DFT results

Pd8TeSe (C2), +2% biaxial strain in the (001) plane by r²SCAN → distance from Se to its farthest first-shell neighbor 2.593 angstrom, ε$_{zz}$ (z normal to the (001) plane) -3.079 %
monoclinic LaSc$_{3}$As$_{4}$Se$_{4}$ (Pm, no. 6), +1.5% biaxial strain in the (010) plane by HSE → distance from Se to its farthest first-shell neighbor 3.411 angstrom, ε$_{zz}$ (z normal to the (010) plane) -0.968 %
monoclinic ZnV$_{2}$Se$_{4}$ (C2/m, no. 12), +1% biaxial strain in the (001) plane by r²SCAN → distance from Se to its farthest first-shell neighbor 2.781 angstrom, ε$_{zz}$ (z normal to the (001) plane) -0.674 %
orthorhombic KAg$_{3}$ZrSe$_{2}$S$_{2}$ (Cmm2, no. 35), +1% biaxial strain in the (001) plane by HSE → distance from Se to its farthest first-shell neighbor 2.760 angstrom, ε$_{zz}$ (z normal to the (001) plane) -0.727 %
triclinic Cd$_{2}$Hg$_{4}$Se$_{3}$S$_{3}$ (P1, no. 1), +2% biaxial strain in the (010) plane by r²SCAN → distance from Se to its farthest first-shell neighbor 2.710 angstrom, ε$_{zz}$ (z normal to the (010) plane) -2.078 %
TeSe3O8 (Pm), -1% uniaxial strain along [010] by r²SCAN+D3(BJ) → distance from Se to its farthest first-shell neighbor 1.818 angstrom, average transverse strain 0.173 %
orthorhombic ordered SnSe$_{0.75}$Te$_{0.25}$ (Cmmm, no. 65), -1.2% biaxial strain in the (010) plane by r²SCAN → distance from Se to its farthest first-shell neighbor 3.060 angstrom, ε$_{zz}$ (z normal to the (010) plane) 0.164 %
HfZr3Se12 (Cm), -3% uniaxial strain along [010] by HSE06+D3 → distance from Se to its farthest first-shell neighbor 2.880 angstrom, average transverse strain 0.599 %
Se (C2221), -3% uniaxial strain along [010] by rev-vdW-DF2 → distance from Se to its farthest first-shell neighbor 2.516 angstrom, average transverse strain 1.592 %
monoclinic HfSe$_{3}$ (hafnium triselenide) (P2$_{1}$/m, no. 11), +0.75% uniaxial strain along [010] by HSE06+D3 → distance from Se to its farthest first-shell neighbor 2.855 angstrom, average transverse strain -0.160 %
Cd8Mg2SeSTe8 (P1), at 6 GPa by r²SCAN → distance from Se to its farthest first-shell neighbor 2.612 angstrom, change in cell volume -10.49 %
orthorhombic Sc$_{4}$Sb$_{3}$Se (Cmmm, no. 65) by r²SCAN → distance from Se to its farthest first-shell neighbor 2.864 angstrom
monoclinic TaPt$_{3}$Se$_{8}$ (C2/m, no. 12), at 4 GPa by r²SCAN+D3(BJ) → distance from Se to its farthest first-shell neighbor 2.588 angstrom, change in cell volume -8.807 %
Pb7SnS6Se2 (C2/m), -0.5% biaxial strain in the (100) plane by HSE → distance from Se to its farthest first-shell neighbor 3.067 angstrom, ε$_{zz}$ (z normal to the (100) plane) 0.494 %
monoclinic Sb$_{8}$Se$_{5}$STe$_{6}$ (Cm, no. 8), +1.5% uniaxial strain along [100] by r²SCAN+D3(BJ) → distance from Se to its farthest first-shell neighbor 2.889 angstrom, average transverse strain -0.227 %
orthorhombic ordered MgS$_{0.25}$Se$_{0.75}$ (Amm2, no. 38) by HSE → distance from Se to its farthest first-shell neighbor 2.581 angstrom
monoclinic Zr$_{2}$Pt$_{2}$Se$_{5}$Te$_{3}$ (Pm, no. 6), +0.8% uniaxial strain along [100] by r²SCAN+rVV10 → distance from Se to its farthest first-shell neighbor 2.820 angstrom, average transverse strain -0.186 %
monoclinic LuNbSe$_{4}$ (C2/c, no. 15), -0.5% biaxial strain in the (001) plane by r²SCAN → distance from Se to its farthest first-shell neighbor 2.960 angstrom, ε$_{zz}$ (z normal to the (001) plane) 0.437 %
orthorhombic IrSeBr (Pmmn, no. 59) by r²SCAN+D3(BJ) → distance from Se to its farthest first-shell neighbor 2.497 angstrom
ZrSn2PtSe8 (P2/m), at 3 GPa by HSE06+D3 → distance from Se to its farthest first-shell neighbor 2.689 angstrom, change in cell volume -9.492 %
monoclinic ordered GeS$_{0.25}$Se$_{0.75}$ (Pm, no. 6), +2% uniaxial strain along [010] by r²SCAN+rVV10 → distance from Se to its farthest first-shell neighbor 2.569 angstrom, average transverse strain -0.896 %
monoclinic ordered Hg$_{0.5}$Zn$_{0.5}$Se (Cm, no. 8), -0.75% uniaxial strain along [11-20] by HSE → distance from Se to its farthest first-shell neighbor 2.646 angstrom, average transverse strain 0.242 %
monoclinic In$_{2}$Ga$_{4}$Te$_{5}$Se (Cm, no. 8), -3% biaxial strain in the (010) plane by HSE06+D3 → distance from Se to its farthest first-shell neighbor 2.653 angstrom, ε$_{zz}$ (z normal to the (010) plane) 1.040 %
monoclinic Ag$_{2}$ZnSiSSe$_{3}$ (Cm, no. 8), +1.2% biaxial strain in the (001) plane by r²SCAN → distance from Se to its farthest first-shell neighbor 2.733 angstrom, ε$_{zz}$ (z normal to the (001) plane) -1.188 %
PbCd2ZnSe4 (Cm), +1.6% biaxial strain in the (010) plane by HSE → distance from Se to its farthest first-shell neighbor 2.863 angstrom, ε$_{zz}$ (z normal to the (010) plane) -1.499 %
orthorhombic GeAsSe (Pnna, no. 52), +1.5% uniaxial strain along [100] by r²SCAN+D3(BJ) → distance from Se to its farthest first-shell neighbor 2.381 angstrom, average transverse strain -0.636 %
monoclinic Cd$_{3}$Zn$_{2}$Se$_{3}$Te$_{2}$ (Cm, no. 8), -1.5% uniaxial strain along [100] by r²SCAN → distance from Se to its farthest first-shell neighbor 2.682 angstrom, average transverse strain 0.479 %
monoclinic HfSnSe$_{2}$Te$_{2}$ (Pm, no. 6), -1% biaxial strain in the (001) plane by r²SCAN+D3(BJ) → distance from Se to its farthest first-shell neighbor 2.853 angstrom, ε$_{zz}$ (z normal to the (001) plane) 0.797 %
monoclinic TlCu$_{3}$Se$_{2}$ (C2/m, no. 12), +1.5% biaxial strain in the (001) plane by HSE → distance from Se to its farthest first-shell neighbor 2.805 angstrom, ε$_{zz}$ (z normal to the (001) plane) -1.913 %
orthorhombic Ag$_{3}$PSe$_{4}$ (Pmn2$_{1}$, no. 31), +1.5% biaxial strain in the (001) plane by r²SCAN → distance from Se to its farthest first-shell neighbor 2.247 angstrom, ε$_{zz}$ (z normal to the (001) plane) -1.350 %
monoclinic SnGe$_{2}$SSe$_{5}$ (Cm, no. 8), +2.4% biaxial strain in the (001) plane by HSE06+D3 → distance from Se to its farthest first-shell neighbor 2.714 angstrom, ε$_{zz}$ (z normal to the (001) plane) -1.890 %
Pb5SnS5Se (Pm), -1% uniaxial strain along [100] by HSE → distance from Se to its farthest first-shell neighbor 3.049 angstrom